Calculated properties

Task: estimate the r²SCAN + T-matrix and Boltzmann transport result for Zn_i in zinc blende aluminum arsenide (net charge +2 per defect, number density 1 x 10^20/cm^3, scattering by free charge carriers excluded) (remark: this method missed its lab check on dopants that give free carriers; the defect's scattering is probably a little low).
Answer: lattice thermal conductivity at 300 K with defect scattering from force-constant changes only (defect mass neglected) 54.0 W/mK

Q: What does r²SCAN + T-matrix and Boltzmann transport give for Hf_Ga in wurtzite gallium(III) nitride (#186) (q = +1, defect density 1×10²⁰ cm⁻³, without phonon-carrier scattering, orientational average) (remark: this method missed its lab check on dopants that give free carriers; the defect's scattering is probably a little low)?
A: The phonon thermal conductivity k_ph at 300 K for a Casimir length of 20 nm is 16.8 W/mK, the phonon thermal conductivity k_ph at 300 K for a Casimir length of 100 nm is 36.7 W/mK and the phonon thermal conductivity k_ph at 300 K for a Casimir length of 1000 nm is 63.7 W/mK.

Q: What does PBEsol (partly with r²SCAN force constants) + T-matrix and Boltzmann transport give for Ca_Si in β-silicon carbide (-1 charge state with 1 unpaired e⁻, excluding scattering by free carriers) (remark: the same calculation in r2SCAN missed its lab check on dopants that give free carriers; the defect's scattering is probably a little low; leaves out scattering by the defect's spin or reorientation; may not be converged in the phonon mesh; rough, as it's largely extrapolated to long waves; from a small supercell, whose images affect the defect strongly; sensitive to a small gap between the defect's levels)?
A: The 300 K lattice thermal conductivity at a defect density of 1E21 cm-3 is 54.1 W/mK.

Q: What does PBEsol (partly with r²SCAN force constants) + T-matrix and Boltzmann transport give for C on Al's site in zinc-blende AlP (F-43m) (charge +1, no free-carrier scattering, 1e20 defects/cm³) (remark: the same calculation in r2SCAN missed its lab check on dopants that give free carriers; the defect's scattering is probably a little low)?
A: The lattice thermal conductivity κ_L at 300 K including only the force-constant perturbation of the defect is 56.0 W/mK.

Q: What does r²SCAN + T-matrix and Boltzmann transport give for Mg_i in zinc blende GeSi (ordered host, defect in charge state +2, excluding free-carrier scattering) (remark: this method missed its lab check on dopants that give free carriers; the real, disordered material conducts heat much less well)?
A: The k_L (300 K, defect conc. 1e17 cm⁻³) is 128 W/mK, the lattice thermal conductivity at 300 K for a defect concentration of 1 × 10¹⁸ cm⁻³ is 127 W/mK, the lattice heat conductivity for 1 × 10¹⁹ defects per cubic centimeter at 300 K is 120 W/mK, the lattice thermal conductivity κ_L (300 K, 1e20 defects/cm³) is 85.8 W/mK and the 300 K lattice thermal conductivity at a defect density of 1E21 cm-3 is 38.8 W/mK.

Task: estimate the r²SCAN + T-matrix and Boltzmann transport result for Co_Al in 2H-aluminum nitride (neutral defect with 4 unpaired electrons, directionally averaged) (remark: this method missed its lab check; leaves out scattering by the defect's spin or reorientation).
Answer: k_L (300 K, defect conc. 1e17 cm⁻³) 344 W/mK, lattice thermal conductivity at 300 K for a defect concentration of 1 × 10¹⁸ cm⁻³ 337 W/mK, lattice heat conductivity for 1 × 10¹⁹ defects per cubic centimeter at 300 K 293 W/mK, lattice thermal conductivity κ_L (300 K, 1e20 defects/cm³) 174 W/mK and 300 K lattice thermal conductivity at a defect density of 1E21 cm-3 68.7 W/mK

Task: estimate the r²SCAN + T-matrix and Boltzmann transport result for N_Si in diamond cubic silicon (#227) (defect charge -1, N in a relaxed off-site position, scattering by free carriers excluded) (remark: this method missed its lab check on dopants that give free carriers).
Answer: k_L (300 K, defect conc. 1e17 cm⁻³) 164 W/mK, lattice thermal conductivity at 300 K for a defect concentration of 1 × 10¹⁸ cm⁻³ 160 W/mK, lattice heat conductivity for 1 × 10¹⁹ defects per cubic centimeter at 300 K 133 W/mK and lattice thermal conductivity κ_L (300 K, 1e20 defects/cm³) 70.6 W/mK

Q: What does HSE06 (partly with r²SCAN force constants) + T-matrix and Boltzmann transport give for Hf_Ga in zinc blende gallium(III) arsenide (#216) (net charge +1 per defect, number density 1 x 10^20/cm^3, scattering by free charge carriers excluded) (remark: the same calculation in r2SCAN missed its lab check on dopants that give free carriers; the defect's scattering is probably a little low; from a small supercell, whose images affect the defect strongly)?
A: The phonon thermal conductivity k_ph at 300 K for a Casimir length of 20 nm is 5.44 W/mK, the phonon thermal conductivity k_ph at 300 K for a Casimir length of 100 nm is 10.1 W/mK and the phonon thermal conductivity k_ph at 300 K for a Casimir length of 1000 nm is 16.1 W/mK.

Q: What does HSE06 (partly with r²SCAN force constants) + T-matrix and Boltzmann transport give for In_Si in β-silicon nitride (q = -3, In relaxed into a vacancy–In_i-like complex, phonon–electron scattering omitted, n_def = 1 × 10^20 cm^-3, directional avg.) (remark: the same calculation in r2SCAN missed its lab check on dopants that give free carriers; this method makes the pure crystal's conductivity far too high)?
A: The lattice thermal conductivity κ_L at 300 K in the mass-only approximation for defect scattering is 87.6 W/mK.

Task: estimate the r²SCAN + T-matrix and Boltzmann transport result for O_i in zinc blende boron phosphide (neutral charge state, defect density 1×10²⁰ cm⁻³) (remark: this method missed its lab check; rough, as an atom is too loosely held to be harmonic).
Answer: phonon thermal conductivity k_ph at 300 K for a Casimir length of 20 nm 28.8 W/mK, phonon thermal conductivity k_ph at 300 K for a Casimir length of 100 nm 70.2 W/mK and phonon thermal conductivity k_ph at 300 K for a Casimir length of 1000 nm 142 W/mK

Task: estimate the r²SCAN + T-matrix and Boltzmann transport result for In_Be in bromellite (beryllia) (q = -1, defect density 1×10²⁰ cm⁻³, without phonon-carrier scattering, orientational average) (remark: this method missed its lab check on dopants that give free carriers; the defect's scattering is probably a little low).
Answer: lattice thermal conductivity κ_L at 300 K including only the force-constant perturbation of the defect 129 W/mK

Q: What does PBEsol (partly with r²SCAN force constants) + T-matrix and Boltzmann transport give for Au_Sn in rutile stannic oxide (#136) (+1 charge state, excluding phonon scattering by free carriers, isotropic average) (remark: the same calculation in r2SCAN missed its lab check on dopants that give free carriers; the defect's scattering is probably a little low)?
A: The k_L (300 K, defect conc. 1e17 cm⁻³) is 38.4 W/mK, the lattice thermal conductivity at 300 K for a defect concentration of 1 × 10¹⁸ cm⁻³ is 38.3 W/mK, the lattice heat conductivity for 1 × 10¹⁹ defects per cubic centimeter at 300 K is 37.6 W/mK, the lattice thermal conductivity κ_L (300 K, 1e20 defects/cm³) is 32.2 W/mK and the 300 K lattice thermal conductivity at a defect density of 1E21 cm-3 is 17.5 W/mK.

Q: What does PBEsol (partly with r²SCAN force constants) + T-matrix and Boltzmann transport give for H_i in α-aluminium oxide (+1 charge state, excluding phonon scattering by free carriers, isotropic average) (remark: the same calculation in r2SCAN missed its lab check on dopants that give free carriers; the defect's scattering is probably a little low)?
A: The k_L (300 K, defect conc. 1e17 cm⁻³) is 36.5 W/mK, the lattice thermal conductivity at 300 K for a defect concentration of 1 × 10¹⁸ cm⁻³ is 36.4 W/mK, the lattice heat conductivity for 1 × 10¹⁹ defects per cubic centimeter at 300 K is 36.1 W/mK, the lattice thermal conductivity κ_L (300 K, 1e20 defects/cm³) is 33.7 W/mK and the 300 K lattice thermal conductivity at a defect density of 1E21 cm-3 is 24.1 W/mK.

Q: What does HSE06 (partly with r²SCAN force constants) + T-matrix and Boltzmann transport give for Na on Zn's site in ZnInGaO4 (R3m) (ordered model, charge -1, no free-carrier scattering, 1e20 defects/cm³) (remark: the same calculation in r2SCAN missed its lab check on dopants that give free carriers; the defect's scattering is probably a little low; the change in the bonds probably reaches beyond the atoms calculated; the real, disordered material conducts heat much less well)?
A: The phonon thermal conductivity normal to the c-axis at 300 K is 25.8 W/mK and the lattice thermal conductivity along the c axis at 300 K is 18.6 W/mK.

Q: What does HSE06 (partly with r²SCAN force constants) + T-matrix and Boltzmann transport give for B on Mg's site in MgO (Fm-3m) (neutral, 1 unpaired electron, B relaxed off the site) (remark: the same calculation in r2SCAN missed its lab check; leaves out scattering by the defect's spin or reorientation)?
A: The k_L (300 K, defect conc. 1e17 cm⁻³) is 54.8 W/mK, the lattice thermal conductivity at 300 K for a defect concentration of 1 × 10¹⁸ cm⁻³ is 54.6 W/mK, the lattice heat conductivity for 1 × 10¹⁹ defects per cubic centimeter at 300 K is 52.6 W/mK, the lattice thermal conductivity κ_L (300 K, 1e20 defects/cm³) is 40.8 W/mK and the 300 K lattice thermal conductivity at a defect density of 1E21 cm-3 is 21.3 W/mK.

Q: What does HSE06 (partly with r²SCAN force constants) + T-matrix and Boltzmann transport give for Fe_In in zinc blende indium(III) arsenide (charge state 0, 5 unpaired spins) (remark: the same calculation in r2SCAN missed its lab check; leaves out scattering by the defect's spin or reorientation)?
A: The k_L (300 K, defect conc. 1e17 cm⁻³) is 27.2 W/mK, the lattice thermal conductivity at 300 K for a defect concentration of 1 × 10¹⁸ cm⁻³ is 27.2 W/mK, the lattice heat conductivity for 1 × 10¹⁹ defects per cubic centimeter at 300 K is 26.3 W/mK, the lattice thermal conductivity κ_L (300 K, 1e20 defects/cm³) is 20.8 W/mK and the 300 K lattice thermal conductivity at a defect density of 1E21 cm-3 is 10.0 W/mK.

Task: estimate the r²SCAN + T-matrix and Boltzmann transport result for Gd on In's site in zinc-blende InP (F-43m) (neutral) (remark: this method missed its lab check).
Answer: k_L (300 K, defect conc. 1e17 cm⁻³) 63.6 W/mK, lattice thermal conductivity at 300 K for a defect concentration of 1 × 10¹⁸ cm⁻³ 59.2 W/mK, lattice heat conductivity for 1 × 10¹⁹ defects per cubic centimeter at 300 K 43.0 W/mK, lattice thermal conductivity κ_L (300 K, 1e20 defects/cm³) 24.1 W/mK and 300 K lattice thermal conductivity at a defect density of 1E21 cm-3 10.8 W/mK

Q: What does HSE06 (partly with r²SCAN force constants) + T-matrix and Boltzmann transport give for As_Ga in monoclinic gallia (octahedral Ga position, charge q = 0, defect density 1e20 cm⁻³, isotropic average) (remark: the same calculation in r2SCAN missed its lab check)?
A: The phonon thermal conductivity k_ph at 300 K for a Casimir length of 20 nm is 5.12 W/mK, the phonon thermal conductivity k_ph at 300 K for a Casimir length of 100 nm is 8.00 W/mK and the phonon thermal conductivity k_ph at 300 K for a Casimir length of 1000 nm is 12.0 W/mK.

Q: What does PBEsol (partly with r²SCAN force constants) + T-matrix and Boltzmann transport give for As_Hf in monoclinic hafnium dioxide (-1 charge state, excluding phonon scattering by free carriers, isotropic average) (remark: the same calculation in r2SCAN missed its lab check on dopants that give free carriers; the defect's scattering is probably a little low; the host's anharmonic force constants fit less well than usual)?
A: The k_L (300 K, defect conc. 1e17 cm⁻³) is 13.1 W/mK, the lattice thermal conductivity at 300 K for a defect concentration of 1 × 10¹⁸ cm⁻³ is 13.1 W/mK, the lattice heat conductivity for 1 × 10¹⁹ defects per cubic centimeter at 300 K is 13.0 W/mK, the lattice thermal conductivity κ_L (300 K, 1e20 defects/cm³) is 11.9 W/mK and the 300 K lattice thermal conductivity at a defect density of 1E21 cm-3 is 7.82 W/mK.

Task: estimate the PBEsol (partly with r²SCAN force constants) + T-matrix and Boltzmann transport result for interstitial Fe in BN (F-43m) (charge +2, no free-carrier scattering) (remark: the same calculation in r2SCAN missed its lab check on dopants that give free carriers; the defect's scattering is probably a little low; rough, as it's largely extrapolated to long waves; from a small supercell, whose images affect the defect strongly; rough, as an atom is too loosely held to be harmonic).
Answer: 300 K lattice thermal conductivity at a defect density of 1E21 cm-3 28.3 W/mK

Task: estimate the r²SCAN + T-matrix and Boltzmann transport result for H_P in 3C-gallium(III) phosphide (defect charge +2, H in a relaxed off-site position, scattering by free carriers excluded, 1e20 defects per cm³) (remark: this method missed its lab check on dopants that give free carriers; the defect's scattering is probably a little low; rough, as an atom is too loosely held to be harmonic).
Answer: lattice thermal conductivity κ_L at 300 K including only the force-constant perturbation of the defect 23.8 W/mK

Task: estimate the HSE06 (partly with r²SCAN force constants) + T-matrix and Boltzmann transport result for Si on Zn's site in wurtzite ZnO (P63mc) (charge +2, no free-carrier scattering, averaged over directions) (remark: the same calculation in r2SCAN missed its lab check on dopants that give free carriers; the defect's scattering is probably a little low).
Answer: k_L (300 K, defect conc. 1e17 cm⁻³) 54.1 W/mK, lattice thermal conductivity at 300 K for a defect concentration of 1 × 10¹⁸ cm⁻³ 53.8 W/mK, lattice heat conductivity for 1 × 10¹⁹ defects per cubic centimeter at 300 K 51.2 W/mK, lattice thermal conductivity κ_L (300 K, 1e20 defects/cm³) 38.0 W/mK and 300 K lattice thermal conductivity at a defect density of 1E21 cm-3 17.6 W/mK

Q: What does HSE06 (partly with r²SCAN force constants) + T-matrix and Boltzmann transport give for Ba_C in carbon (C) (#227) (charge-neutral) (remark: the same calculation in r2SCAN missed its lab check; from a small supercell, whose images affect the defect strongly)?
A: The k_L (300 K, defect conc. 1e17 cm⁻³) is 2570 W/mK, the lattice thermal conductivity at 300 K for a defect concentration of 1 × 10¹⁸ cm⁻³ is 2300 W/mK, the lattice heat conductivity for 1 × 10¹⁹ defects per cubic centimeter at 300 K is 1380 W/mK and the lattice thermal conductivity κ_L (300 K, 1e20 defects/cm³) is 400 W/mK.